Calculated properties

At the r2SCAN+rVV10 level, Zr2NF2 (No. 164) shows a formation energy of -2.74 eV/atom.
According to r2SCAN+D3, Hg5Br3Cl (No. 8) has a formation energy of -0.48 eV/atom.